Computed values

We ran r2SCAN+rVV10 on tetragonal Ba2La3Zn4 in #139 and found that its G-modulus is 15 GPa and its E is 38 GPa.

We ran HSE06+TS (on r2SCAN+rVV10's structures) on monoclinic NaSbO2(OH)2 in #12 (scheme: MBD-FI, parts: layers) (remark: unreliable with an alkali metal) and found that its HSE06 exfoliation energy E_exf with TS dispersion correction is 62.1 meV Å⁻².

When titanium(IV) oxide-II is calculated with HSE06, the theoretical direct band gap is 4.27 eV. As measured, TiO2 (anatase, I41/amd) has a smallest direct gap of 3.5 eV.

We ran HSE06 on tetragonal CaZnF4 in #88 and found that its theoretical energy band gap is 7.76 eV.

When the (102) surface of Fe3Rh2Al in P4/mmm is calculated with r²SCAN, the E_vac − EF is 4.42 eV.

When trigonal Ta8Sn3N4 in #147 is calculated with r²SCAN, the formation energy per atom is -0.56 eV/atom.

When rhombohedral YInS2 in #166 is calculated with DD-r2SCANH with spin-orbit coupling, the DD-r2SCANH minimum direct gap minus fundamental gap is 1.06 eV.

We ran r2SCAN+rVV10 on tetragonal KGa2Ge in #129 and found that its average surface energy γ_avg of the Wulff particle is 0.39 J m-2, its relative area of the most exposed facet family in the Wulff construction is 57 %, its Wulff shape flatness is 2.8, its Wulff shape elongation is 1, its Wulff shape sphericity Ψ is 0.76 and its formation energy of a 5 nm nanoparticle is -0.124 eV/atom.

When the (111) surface of A15 Mo3Os in Pm-3n is calculated with r²SCAN, the surface formation energy is 3.24 J m-2.

When a (01-12) slab of rhombohedral molybdenum tetraboride in #166 is calculated with LDA, the surface formation energy is 3.18 J m-2.

When monoclinic RbCu2PaS4 in #12 is calculated with an optimally tuned hybrid (PBE-based), the optimally tuned short-range exact-exchange fraction is 23.4 % and the Wannier function spread (tuning orbital) is 0.67 Å².

When CdBeS2 in I-42d is calculated with HSE06 with spin-orbit coupling where it matters, averaged at 300 K, the average hole effective mass (HSE06) is 0.83 m_e.

We ran r²SCAN on a (010) slab of orthorhombic TbNiGa4 in #63 (non-spin-polarized) and found that its surface formation energy is 1.17 J m-2.

When the (110) surface of SrCoGe2 in Cmcm is calculated with r²SCAN (remark: on (110), nearest to Ge and Sr), the r2SCAN activation energy for NH3 dissociation from the gas phase is 0.19 eV, the ETS(NH3 dissociation, r²SCAN) is 0.19 eV and the r2SCAN dissociative adsorption energy of NH3 (adjacent fragments) is -0.60 eV.

When monoclinic Hf2ZrTa2Fe2Os5Ir3Al5 in #5 is calculated with r²SCAN, the net magnetization is 0.00 Bohr magnetons per atom.

When orthorhombic CoPtP in #31 is calculated with r²SCAN, the cell volume per atom is 13.0 Å^3/atom.